| Crystal | Symmetry | Functional | Volume [Å³ per atom] |
|---|---|---|---|
| strontium silver aluminum selenide SrAg<sub>2</sub>AlSe<sub>4</sub> | I222 | r²SCAN | 24.7 |